DFT results

| Formula | Space group | Theory | Result |
|---|---|---|---|
| orthorhombic Pr-Mg-Rh compound PrMgRh | Pnma | r2SCAN meta-GGA | imaginary part of the interband dielectric function at 0.5 eV 61; imaginary part of the interband dielectric function at 0.75 eV 46; imaginary part of the interband dielectric function at 1 eV 35; imaginary part of the interband dielectric function at 1.25 eV 29; imaginary part of the interband dielectric function at 1.5 eV 22; imaginary part of the interband dielectric function at 2 eV 23 |
| monoclinic CaBeNbN3 (calcium beryllium niobium nitride) | P21/m | r2SCAN meta-GGA | distance to the convex hull 34 meV/atom; cohesive energy E_c 5.71 eV atom⁻¹; calculated density 4.43 g/cm³ |
| orthorhombic CsTaWO6 (cesium tantalum tungsten oxide) | Imma | r²SCAN shifted to the HSE06 gap | real part of the refractive index for E ∥ a at 589 nm 2.20; n (E ∥ b, λ = 589 nm) 2.22; RI at 589 nm (along c) 2.21 |
| monoclinic C8H12ClN3O3S | P21 | r²SCAN+rVV10 shifted to the HSE06 gap | zero-frequency electronic refractive index 1.75; clamped-ion dielectric permittivity ε(∞) 3.07; index of refraction at 589 nm 1.79; double refraction at long wavelengths 0.220; double refraction for 589 nm light 0.255; ν_d 27 |